crystal & system & functional & remark & result \\
\hline
amorphous In-Ga-Zn-O (In:Ga:Zn = 2:1:3) & O atom (bonded to 1 In, 1 Ga and 2 Zn at 1.90 to 2.19 Å), defect-free, melt-quenched sample 1 & r2SCAN with semicore states & such values missed their lab check; a learned potential made the glass & NQCC C_Q for ¹⁷O -1.37 MHz \\
a-InGaZnO$_4$ (cooling rate 270 K/ps) & O atom (neighbours In at 2.05 Å (which has 5 O), In at 2.08 Å (6 O), In at 2.12 Å (6 O); 3.73 Å from the defect) at an O vacancy (charge 0; the missing O was bonded to 2 In and 1 Ga; nearest metals Ga at 1.1 Å, In at 2.0 Å, In at 3.0 Å, Zn at 3.2 Å and In at 3.6 Å) & LAK on r2SCAN geometries & such values missed their lab check; a learned potential made the glass; includes a lasting rearrangement of the glass & NQCC C_Q for ¹⁷O 3.54 MHz; EFG tensor asymmetry 0.46 \\
amorphous In-Ga-Zn-O (In:Ga:Zn = 1:3:2) & O atom (bonded to 1 In and 2 Ga at 1.84 to 2.16 Å), defect-free, melt-quenched sample 4 & r2SCAN with semicore states & such values missed their lab check; a learned potential made the glass & NQCC C_Q for ¹⁷O 5.44 MHz \\
amorphous Ga2O3 & O atom (bonded to 3 Ga; 2.75 Å from the defect) at an O vacancy (charge +2; the missing O was bonded to 3 Ga; nearest metals Ga at 2.1 Å, Ga at 2.1 Å, Ga at 2.3 Å, Ga at 2.7 Å and Ga at 3.1 Å) & LAK on r2SCAN geometries & such values missed their lab check; a learned potential made the glass & NQCC C_Q for ¹⁷O 5.69 MHz \\